Computed values

Q: What does HSE06 hybrid DFT give for Eu-doped m-Hf0.5Zr0.5O2 (P21/c), 12.5 cat% Eu, with 3.12% compensating O vacancies (cell and ions relaxed to zero stress, single Hf14Zr14Eu4O62 SQS cell) (remark: not checked against measurements; 4f levels left out)?
A: The theoretical bandgap (counting any defect levels) is 5.26 eV.

Task: estimate the r²SCAN+rVV10 result for the reaction Si-O + HBr → Si-Br + H-O of one molecule with one Si-O bond in BPSG with an atomic ratio B:P:Si = 3:2:14 (modeled as Si28B6P4O75) (at the bond site of the lowest-energy saddle point identified) (remark: barely checked against measurements; the glass is a bond-switching model; probably about 0.2 eV too low, to judge by coupled cluster on molecules; a higher saddle may lie on the way).
Answer: ΔE‡ relative to the molecule's lowest minimum beside the bond 1.05 eV

Q: What does HISS give for Hf on Si's site next to a vacancy of N in beta-Si3N4 [P63/m] (on the N site with 3 Si neighbours at a mean 1.73 Å, net spin 1 μB at charge 0 and 0 μB at charge -1)?
A: The total mass-weighted distortion ΔQ (0/-1) is 1.65 amu^½ Å and the largest single-atom relaxation between charge states 0 and -1 is 0.12 Å.

Task: estimate the r2SCAN meta-GGA result for an O atom (neighbours Ga at 1.86 Å (which has 4 O), In at 2.05 Å (4 O), In at 2.37 Å (6 O); 2.42 Å from the defect) at an O vacancy (charge 0; the missing O was bonded to 2 In and 1 Ga; nearest metals In at 1.6 Å, Ga at 1.6 Å, In at 2.3 Å, In at 3.2 Å and Ga at 3.5 Å) in amorphous In-Ga-O with In:Ga = 3:1 (remark: such values missed their lab check; a learned potential made the glass).
Answer: C_Q(¹⁷O) 5.27 MHz and EFG asymmetry parameter η 0.33